Simulation summary

## BaZnF4 (P21/c), temperature: 300
Boltzmann equation in r2SCAN results
mean width of the phonons, as a share of their frequency, in r2SCAN at 300 K: 10.0 %